## NbWMo2Se8 (Pmm2, No. 25)
GFN1-xTB (tight binding) results
lowest zone-centre optic mode frequency (negative when imaginary): 15.75 cm^-1

## Cs2CaMnBr6 (P-3m1, No. 164)
DFT (PBEsol) results
lowest zone-centre optic mode frequency (negative when imaginary): 28.48 cm^-1

## Na4H2O2BrCl (Pm, No. 6), -3% [010] uniaxial strain, lateral dimensions fixed
DFT (PBEsol) results
lowest zone-centre optic mode frequency (negative when imaginary): 64.70 cm^-1

## ordered GeS0.4Se0.6 (R-3m, No. 166)
r2SCAN meta-GGA results
lowest zone-centre optic mode frequency (negative when imaginary): -131.8 cm^-1

## Hg7SeTe6 (R3m, No. 160)
Stillinger-Weber (force field) results
lowest zone-centre optic mode frequency (negative when imaginary): 16.01 cm^-1

## PtPbS2Se (C2/m, No. 12), at the lattice parameters of PtGeS2Se
rVV10 results
remark: doubtful: a control may not isolate what it is meant to, or may not be quite as described
lowest zone-centre optic mode frequency (negative when imaginary): 22.08 cm^-1

## WHfMo2S8 (P-6m2, No. 187), at the lattice parameters of WTiMo2S8
r²SCAN+D3(BJ) results
lowest zone-centre optic mode frequency (negative when imaginary): 17.41 cm^-1

## BaZn3O4 (Cmmm, No. 65)
HSE12s results
lowest zone-centre optic mode frequency (negative when imaginary): -74.24 cm^-1

## θ-TaN, -0.75% (10-10) biaxial strain
r2SCAN meta-GGA results
lowest zone-centre optic mode frequency (negative when imaginary): 534.9 cm^-1

## Au8Sn (I4/mmm, No. 139), at the lattice parameters of Pt8Sn
DFT (PBEsol) results
lowest zone-centre optic mode frequency (negative when imaginary): 80.30 cm^-1

## V2SbS (R3m, No. 160)
MACE-MPA-0 (machine-learned potential) results
lowest zone-centre optic mode frequency (negative when imaginary): 97.26 cm^-1

## PtCu2 (Fm-3m, No. 225), at the lattice parameters of PtAl2
HSE06 hybrid DFT results
lowest zone-centre optic mode frequency (negative when imaginary): 146.1 cm^-1

## Ti2CuGe (P4/mmm, No. 123), at the lattice parameters of Ti2CuSn
HSE12s results
lowest zone-centre optic mode frequency (negative when imaginary): 105.5 cm^-1

## NiNb (P2_1/m, No. 11)
BEEF-vdW results
lowest zone-centre optic mode frequency (negative when imaginary): 94.64 cm^-1

## CaAg2Sn3 (P6/mmm), on the lattice of BaAg2Sn3
MACE-MPA-0 (machine-learned potential) results
lowest zone-centre optic mode frequency (negative when imaginary): -38.54 cm^-1

## Sn3Si7 (R3m), on the lattice of Ge3Si7
MACE-MPA-0 (machine-learned potential) results
lowest zone-centre optic mode frequency (negative when imaginary): 25.50 cm^-1

## Sc2InAlN4 (P3m1, No. 156), at 12 GPa
DFT (PBEsol) results
lowest zone-centre optic mode frequency (negative when imaginary): 136.0 cm^-1
κl,avg (300 K): 27.67 W/m·K
phonon thermal conductivity perpendicular to the c-axis at 300 K: 25.27 W/m·K
c-axis κ_lat at 300 K: 32.46 W/m·K
isotropic average of the lattice thermal conductivity tensor at 300 K in the absence of isotopic disorder: 27.70 W/m·K

## InAl3N3Sb (Pm)
HSE06 hybrid DFT results
lowest zone-centre optic mode frequency (negative when imaginary): 64.11 cm^-1

## MnGeAl (P4/nmm, No. 129), at the lattice parameters of MnCoAl
MACE-MPA-0 (machine-learned potential) results
lowest zone-centre optic mode frequency (negative when imaginary): 131.1 cm^-1

## Be2CdPbSe4 (I-4, No. 82)
HSE06 hybrid DFT results
lowest zone-centre optic mode frequency (negative when imaginary): 49.57 cm^-1

## CsPdO6Br (P312, No. 149), at the lattice parameters of CsPdO6I
r2SCAN meta-GGA results
lowest zone-centre optic mode frequency (negative when imaginary): 47.22 cm^-1

## ScHfTi2O4 (P2/m)
SevenNet-l3i5 (machine-learned potential) results
lowest zone-centre optic mode frequency (negative when imaginary): -62.84 cm^-1

## Ba4AsTe2I (I4/mmm)
PET-OMAD-S (machine-learned potential) results
lowest zone-centre optic mode frequency (negative when imaginary): 34.44 cm^-1

## Ti3Ni (P4/mmm, No. 123)
DFT (PBEsol) results
lowest zone-centre optic mode frequency (negative when imaginary): 156.1 cm^-1